At the DFT-r2SCAN level, Cu replacing Mg (CuMg) in hexagonal MgB$_2$ (dopant: Cu, 6.25%) shows a density of states within about 0.4 eV of the Fermi level of 0.218 states/eV per atom.
According to DFT (LDA), InPd$_3$ (space group Pm-3m) has a density of states within about 0.4 eV of the Fermi level of 0.791 states/eV per atom.
According to HSE06+D3(BJ), Ta$_9$As$_2$Te$_{16}$ (space group P1) (pair in the middle configuration) has a density of states within about 0.4 eV of the Fermi level of 0.277 states/eV per atom.
According to DFT-PBEsol, N substituting for O (next to 1 Fe and 1 Mn) in Sr3MnFeO7 (space group I4mm) (1 in 28) has a density of states within about 0.4 eV of the Fermi level of 0.220 states/eV per atom, a spin polarisation near the Fermi level of 9.58 % and a largest spin moment on one atom of 2.750 μB.
At the DFT-r2SCAN level, BaMg2Au4Zn (space group R-3m) shows a density of states within about 0.4 eV of the Fermi level of 0.363 states/eV per atom.
At the WC level, W substituting for Ta (site 1 of 3) in Ta6VC7 (space group R-3m) (16.7% W) shows a density of states within about 0.4 eV of the Fermi level of 0.379 states/eV per atom.
At the DFT-PBEsol level, a neutral Sr self-interstitial (Sr$_{i}$) in Bi$_2$Sr$_4$Sb (space group I-42d) (28 atoms/cell) shows a density of states within about 0.4 eV of the Fermi level of 0.511 states/eV per atom.
At the WC level, Pb replacing Bi (PbBi) (site 1 of 2) in Bi$_5$Ca$_8$S (space group I-4) (1/10 substitution) shows a density of states within about 0.4 eV of the Fermi level of 0.369 states/eV per atom.
At the N12 level, Nb replacing Ti (NbTi) (site 1 of 3) in Al$_8$TaTi$_3$ (space group Amm2) (1/9 substitution) shows a density of states within about 0.4 eV of the Fermi level of 0.438 states/eV per atom.
According to DFT-PBEsol, AlFe$_6$Si (space group P4/mmm) has a density of states within about 0.4 eV of the Fermi level of 0.763 states/eV per atom, a spin polarisation near the Fermi level of -38.29 % and a largest spin moment on one atom of 2.319 μB.
According to r2SCAN+SOC, Cd replacing Cu (CdCu) in Al$_3$CuCo$_2$ (space group P4/mmm) (1/4 substitution) has a density of states within about 0.4 eV of the Fermi level of 0.417 states/eV per atom.
At the DFT-HSE06 level, Pd$_2$USi$_2$ (space group Fmmm) shows a density of states within about 0.4 eV of the Fermi level of 0.429 states/eV per atom and a largest spin moment on one atom of 1.973 μB. Experiment gives Pd2USi2 (ThCr2Si2 type, I4/mmm) an ordered moment of 1.9 μB (for U, 8 K, elastic neutron scattering).
At the r2SCAN+SOC level, Sb replacing Sn (SbSn) in Sn$_2$Rh$_3$Y (space group P6mm) (1/12 substitution) shows a density of states within about 0.4 eV of the Fermi level of 0.301 states/eV per atom.
At the TM level, Ti$_2$CrGe$_2$ (space group P4/mbm) shows a density of states within about 0.4 eV of the Fermi level of 0.562 states/eV per atom.
According to DFT-r2SCAN, a neutral Ba vacancy defect (14-fold site) in Ba4CaInAl5 (space group P-6m2) (44-atom host supercell) has a density of states within about 0.4 eV of the Fermi level of 0.586 states/eV per atom.
According to DFT-r2SCAN, the neutral In vacancy (VIn) (site 2 of 2) in In$_3$Pt$_{12}$Mo (space group P4/mmm) (32 atoms/cell) has a density of states within about 0.4 eV of the Fermi level of 0.697 states/eV per atom.
According to DFT-r2SCAN, the neutral Pd vacancy (VPd) in Ni$_9$Pd$_2$Co (space group P4/mmm) (48 atoms/cell) has a density of states within about 0.4 eV of the Fermi level of 1.069 states/eV per atom, a spin polarisation near the Fermi level of -73.12 %, a net spin moment of the cell of 38.44 μB and a largest spin moment on one atom of 2.128 μB.
According to MVS, the neutral Co vacancy (VCo) (next to 6 Co, 2 Ru and 4 Ta) in Co$_3$Ru$_3$Ta$_2$ (space group P4mm) (32 atoms/cell) has a density of states within about 0.4 eV of the Fermi level of 1.143 states/eV per atom.
At the MS-PBEl level, Ir$_2$Cr$_2$C (space group C2/m) shows a density of states within about 0.4 eV of the Fermi level of 0.748 states/eV per atom.
According to DFT-r2SCAN, Au replacing Pd (AuPd) in Al$_2$PdTi$_3$ (space group Cmmm) (1/6 substitution) has a density of states within about 0.4 eV of the Fermi level of 0.925 states/eV per atom.
According to SOGGA, Cd replacing Pd (Cd$_{Pd}$) (next to 4 Cr and 8 Pd) in Pd$_6$CrV (space group P4/mmm) (1/24 substitution) has a density of states within about 0.4 eV of the Fermi level of 0.954 states/eV per atom, a spin polarisation near the Fermi level of 62.47 %, a net spin moment of the cell of 15.62 μB and a largest spin moment on one atom of 3.132 μB.
At the DFT-PBEsol level, a neutral Ni vacancy (12-fold site) in Ni5Si2 (space group Cccm) (28-atom cell) (remark: doubtful: it relaxed to a cell whose proportions differ from the given one's by over 8%) shows a density of states within about 0.4 eV of the Fermi level of 0.583 states/eV per atom.
According to r2SCAN+rVV10, Al substituting for Co in W2RhCo (space group I4/mmm) (1 in 8) has a density of states within about 0.4 eV of the Fermi level of 0.571 states/eV per atom.
At the DFT-r2SCAN level, the neutral Pd vacancy (VPd) (14-fold site) in Pd$_4$Ti$_3$ (space group R-3) (28 atoms/cell) shows a density of states within about 0.4 eV of the Fermi level of 0.951 states/eV per atom.
At the DFT-PBEsol level, a neutral Sr self-interstitial (Sr$_{i}$) in IrSr$_5$Ba$_4$ (space group I4/mmm) (30 atoms/cell) shows a density of states within about 0.4 eV of the Fermi level of 1.182 states/eV per atom.
According to DFT-HSE06, ScRu2RhGa4 (space group R-3m) has a density of states within about 0.4 eV of the Fermi level of 0.229 states/eV per atom.
At the GAM level, the neutral Sb vacancy (VSb) in Zr$_2$Sb (space group I4/mmm) (30 atoms/cell) shows a density of states within about 0.4 eV of the Fermi level of 0.782 states/eV per atom.
At the DFT-r2SCAN level, Hf substituting for Zr in Zr2Ta2WC5 (space group C2/m) (1 in 6) shows a density of states within about 0.4 eV of the Fermi level of 0.261 states/eV per atom.
According to TASK, W$_5$V$_2$C$_2$N$_5$ (space group P3m1) has a density of states within about 0.4 eV of the Fermi level of 0.305 states/eV per atom.
At the r2SCAN+SOC level, Cu$_3$SrGe$_2$ (space group P6$_3$/mmc) shows a density of states within about 0.4 eV of the Fermi level of 0.381 states/eV per atom.
According to HISS, Si substituting for In (4-fold site) in MgSnIn4S8 (space group R3m) (1 in 8) has a density of states within about 0.4 eV of the Fermi level of 0.080 states/eV per atom.
At the DFT (LDA) level, Pt replacing Au (PtAu) in Au$_2$NiSc$_3$ (space group P4/mmm) (1/8 substitution) shows a density of states within about 0.4 eV of the Fermi level of 0.809 states/eV per atom.